{"compound": "rhombohedral Al6Sn5", "space_group": "R-3c", "method": "PBEsol", "V/N [Å³/atom]": 24.7}
{"compound": "tetragonal Ir6InAl", "space_group": "P4/mmm", "method": "r2SCAN", "softest optical mode frequency at q = 0 (negative if unstable) [cm-1]": 67.49}
{"compound": "ferberite (FeWO4)", "space_group": "P2/c", "system": "+1.5% biaxial strain in the (001) plane", "method": "PBEsol", "calculated Eg [eV]": 0.00}
{"compound": "Hf2C", "space_group": "P-3m1", "method": "SCAN", "V/N [Å³/atom]": 16.1}